Calculated properties

We ran MACE-MPA-0 (machine-learned potential) on Ca4Ir2InGaN2 (I4/mmm) and found that its bulk modulus B0 is 62 GPa.
We ran MACE-MPA-0 (machine-learned potential) on LaHfPd2Ga2 (P-3m1) and found that its bulk modulus B0 is 86 GPa.
We ran PET-OMat-S (machine-learned potential) on KBaSb (F-43m) and found that its bulk modulus B0 is 21 GPa.
We ran DFT-PBEsol on BeHgS2 (P-4m2) and found that its bulk modulus B0 is 77 GPa.
We ran PET-MAD-S 1.6 (machine-learned potential) on BeHgPb2As4 (I-42m) and found that its bulk modulus B0 is 54 GPa.
We ran DFT-HSE06 on Nb2Fe3Co (R-3m) (remark: doubtful) and found that its bulk modulus B0 is 153 GPa.
We ran DFT-PBEsol on CaMgGe (F-43m) and found that its bulk modulus B0 is 44 GPa.
When chalcopyrite BeSiN2 (I-42d) is calculated with DFT-r2SCAN, the bulk modulus B0 is 236 GPa.
When Na2CdS2 (P3m1) is calculated with PET-OMAD-S (machine-learned potential), the bulk modulus B0 is 33 GPa.
When InTi2Mo (P4/mmm) is calculated with PET-OMat-S (machine-learned potential), the bulk modulus B0 is 118 GPa.
We ran DFT-HSE06 on Ca2Rh3In (R-3m) and found that its bulk modulus B0 is 107 GPa.
We ran DFT-PBEsol on BaSI (Immm) and found that its bulk modulus B0 is 20 GPa.
We ran rVV10 on SnAsS3 (R-3) and found that its bulk modulus B0 is 26 GPa.
When FePt5 (Cmmm) is calculated with DFT-PBEsol, the bulk modulus B0 is 268 GPa.
When BaSrAgZn (R3m) is calculated with SevenNet-l3i5 (machine-learned potential), the bulk modulus B0 is 16 GPa.
We ran DFT (LDA) on TiRhAs (F-43m) and found that its bulk modulus B0 is 184 GPa.
We ran PET-MAD-S 1.6 (machine-learned potential) on ScSb2S4Br (C2/m) and found that its bulk modulus B0 is 33 GPa.
When BaB2ZrS3O3 (P1) is calculated with DFT-HSE06, the bulk modulus B0 is 52 GPa.
We ran DFT-PBEsol on Zn3CdO2Se2 (C2) and found that its bulk modulus B0 is 90 GPa.
When Ta2VCo3 (R-3m) is calculated with DFT-PBEsol, the bulk modulus B0 is 260 GPa.
We ran DFT-PBEsol on HfTiZnIn (P4mm) and found that its bulk modulus B0 is 113 GPa.
We ran DFT-PBEsol on VGaO2 (R-3m) and found that its bulk modulus B0 is 100 GPa.
When Ca2Zn2SiGe (P-6m2) is calculated with PET-OMAD-S (machine-learned potential), the bulk modulus B0 is 54 GPa.
We ran DFT-PBEsol on Ag2CaPbBr6 (R3) and found that its bulk modulus B0 is 33 GPa.